Computed values

Task: estimate the PBEsol at r2SCAN's lattice result for the sodium-nitrogen pair (NaZn–NO) in B4 zinc oxide (charge +4, C1 symmetry, local vibrational mode: the highest of 5 found about its light atoms, mainly a stretch of O-N) (remark: its lab check passed, but had no case like this; further local modes may be missing).
Answer: harmonic frequency 1332 cm^-1

Task: estimate the DFT (r2SCAN) result for a Ga atom (bonded to 4 O; 3.33 Å from the defect) at an O vacancy holding one H (charge +1; as H on metal; the missing O was bonded to 1 In and 2 Ga; nearest metals Ga at 1.8 Å, Ga at 2.2 Å, In at 3.3 Å, In at 3.4 Å and Ga at 3.5 Å) in amorphous multicomponent oxide with In, Ga and Zn cations in a mole ratio of 1:2:1 (remark: such values missed their lab check; a learned potential made the glass).
Answer: ⁷¹Ga quadrupole coupling C_Q (eQV_zz/h) 20.5 MHz and EFG asymmetry parameter η 0.59

Q: What does B3LYP-D4/C-PCM give for F⁻-induced Si–N bond scission in Si(NH2)2(OH)-NHSiH3 (a cluster representing silicon nitride) in water (2 further explicit waters, etchant at 1 mol/L, associative path) (remark: this method missed its lab check; ωB97M-V's Si-N barriers are far below those from measured etch rates)?
A: The free energy difference at 25 °C between the two points that fix the ωB97M-V barrier (upper minus lower) is 78.3 kJ mol⁻¹.

Task: estimate the hybrid DFT (HSE06) result for Si on Al's site next to a vacancy of N in wurtzite AlN in P63mc (net spin 1 μB at charge +3 and 0 μB at charge +2, in a metastable form at charge +3) (remark: one charge is never the lowest (negative U); the pair isn't bound at some charges; such values missed their lab check).
Answer: emission bandwidth at 0 K for electron capture by a center of charge +3 0.54 eV